DFT results

Formula & System & Method & Remark & Core-level Ga 2p binding-energy shift (relative to its element's mean in the defect-free film) [eV] \\
\hline
amorphous Ga-Zn oxide (Ga:Zn = 2:1) & Ga atom (neighbours O at 1.83, 1.85 and 1.86 Å; H at 1.59 Å; nearest metal Ga at 2.87 Å; 1.59 Å from the defect) at an O vacancy holding two H (charge +2; as one H on metal and a hydroxyl; the missing O was bonded to 2 Ga and 1 Zn; nearest metals Ga at 1.7 Å, Zn at 2.0 Å, Ga at 2.5 Å, Zn at 2.9 Å and Ga at 3.1 Å) & LAK ΔSCF on r2SCAN geometries & not checked against measurements; a learned potential made the glass; includes a lasting rearrangement of the glass; without the cell's charged background, about 0.2 eV higher per unit of positive charge & -0.06 \\
amorphous Ga2O3 & Ga atom (neighbours O at 1.87, 1.93, 1.97 and 1.99 Å; H at 1.63 Å; nearest metal Ga at 3.02 Å; 1.63 Å from the defect) at interstitial H (charge -1; as H on metal; nearest metals Ga at 1.6 Å, Ga at 1.8 Å, Ga at 2.8 Å, Ga at 2.9 Å and Ga at 3.0 Å) & r2SCAN ΔSCF & not checked against measurements; a learned potential made the glass; usually not the lowest form at this charge; without the cell's charged background, about 0.2 eV higher per unit of positive charge & -0.45 \\
gallium zinc oxide (amorphous, 5 Ga per 1 Zn) & Ga atom (with a share of the trapped electrons; neighbours O at 1.87, 1.89 and 1.95 Å; nearest metal Ga at 2.43 Å; 1.6 Å from the defect) at an O vacancy holding one H (charge -1; as H on metal; the missing O was bonded to 3 Ga and 1 Zn; nearest metals Ga at 1.6 Å, Ga at 1.7 Å, Ga at 2.3 Å, Zn at 2.6 Å and Ga at 3.4 Å) & r2SCAN ΔSCF & not checked against measurements; a learned potential made the glass; metals trap two of the electrons; without the cell's charged background, about 0.2 eV higher per unit of positive charge & -0.68 \\